reaction Rh(EtCp)* → Rh(cyclo[C(CHCH3)CHCHCHCH])* + H* on Rh(111) precovered with 4.0 N per nm², 1.01 nm² cell | harmonic transition-state theory on rev-vdW-DF2 (remark: this method missed its lab check on clean surfaces' barriers) | log10 of the forward rate constant in s⁻¹ (200 °C) 3.1 | log10 of the forward rate constant in s⁻¹ (300 °C) 4.7 | log10 of the forward rate constant in s⁻¹ (400 °C) 5.9 | log10 of the backward rate constant in s⁻¹ (300 °C, per site at unit coverages) 7.8
CH3CC* → CH2CC* + H* on Ru(10-15) | harmonic transition-state theory on r2SCAN+rVV10//rev-vdW-DF2 (remark: the same calculation in rev-vdW-DF2 missed its lab check on barriers) | log10 of the forward rate constant in s⁻¹ (200 °C) 9.9 | log10 of the forward rate constant in s⁻¹ (300 °C) 10.3 | log10 of the forward rate constant in s⁻¹ (400 °C) 10.6 | log10 of the backward rate constant in s⁻¹ (300 °C, per site at unit coverages) 7.0